Computed values

Task: estimate the DFT-PBEsol result for orthorhombic Ta$_{2}$NbW$_{6}$Al$_{3}$ [Immm, #71].
Answer: DOS within ~0.4 eV of E$_{F}$ 0.902 states/eV per atom, G$_{H}$ 52.80 GPa, aggregate Young's modulus Y (VRH) 147.1 GPa, polycrystalline Poisson's ratio ν (Hill average) 0.393, polycrystalline longitudinal sound velocity 4.567 km/s and v$_{t}$ (polycrystal) 1.919 km/s

Task: estimate the HSEsol result for a substitutional cadmium impurity at the palladium site ($\mathrm{Cd_{Pd}}$) (site 1 of 6) in trigonal Co$_{4}$Pd$_{3}$ [P3m1, #156] (16.7% Cd doping).
Answer: DOS within ~0.4 eV of E$_{F}$ 0.410 states/eV per atom, spin polarisation near the Fermi level -43.56 %, cell spin magnetic moment 17.89 Bohr magnetons and max. atomic spin moment m$_{s}$ 2.317 Bohr magnetons

Q: What does LAK give for antiperovskite La$_{3}$InC?
A: The DOS within ~0.4 eV of E$_{F}$ is 0.589 states/eV per atom.

Q: What does optPBE-vdW give for P substituting for Si (site 9 of 10) in Sn3GeSi10 [Cm] (1 in 50)?
A: The DOS within ~0.4 eV of E$_{F}$ is 0.159 states/eV per atom.

Q: What does DFT-HSE06 give for a substitutional niobium impurity at the titanium site ($\mathrm{Nb_{Ti}}$) in rhombohedral Ti$_{2}$CAs [R$\bar{3}$m, #166] (1/14 substitution)?
A: The DOS within ~0.4 eV of E$_{F}$ is 0.411 states/eV per atom.

Task: estimate the DFT-r2SCAN result for a substitutional sodium impurity at the tungsten site ($\mathrm{Na_{W}}$) in epsilon-W$_{2}$C (1/18 substitution).
Answer: DOS within ~0.4 eV of E$_{F}$ 0.440 states/eV per atom

Task: estimate the DFT-r2SCAN result for Cu substituting for Pt in PtCoO2 [R-3m] (1 in 7) (remark: doubtful: the average over energy may be far from the value at the Fermi level itself, and can even change the other way).
Answer: DOS within ~0.4 eV of E$_{F}$ 0.143 states/eV per atom

Task: estimate the r2SCAN+rVV10 result for trigonal TaPt$_{3}$Se$_{8}$ [P$\bar{3}$m1, #164].
Answer: DOS within ~0.4 eV of E$_{F}$ 0.221 states/eV per atom

Q: What does WC+SOC give for Sc2SbBi [P63/mmc]?
A: The DOS within ~0.4 eV of E$_{F}$ is 0.328 states/eV per atom.

Q: What does optB86b-vdW give for a neutral B-on-As antisite in B3NPAs [Cm] (24-atom cell)?
A: The DOS within ~0.4 eV of E$_{F}$ is 0.099 states/eV per atom.

Task: estimate the DFT-r2SCAN result for a substitutional copper impurity at the germanium site ($\mathrm{Cu_{Ge}}$) in Heusler MnCo$_{2}$Ge (1/8 substitution).
Answer: DOS within ~0.4 eV of E$_{F}$ 0.470 states/eV per atom, spin polarisation near the Fermi level 20.79 %, cell spin magnetic moment 42.05 Bohr magnetons and max. atomic spin moment m$_{s}$ 3.254 Bohr magnetons

Task: estimate the r2SCAN-L result for Hf2Mn3Ge4 [Fmmm].
Answer: DOS within ~0.4 eV of E$_{F}$ 0.409 states/eV per atom, spin polarisation near the Fermi level 9.85 % and max. atomic spin moment m$_{s}$ 2.305 Bohr magnetons